Simulation summary

Calculations on orthorhombic InAlAsSb (Pmm2, No. 25) ((100) plane strained biaxially by +1.5%) with SevenNet-0+D3(BJ) (machine-learned potential) yield a lowest zone-centre optic mode frequency (negative when imaginary) of 68.19 cm-1.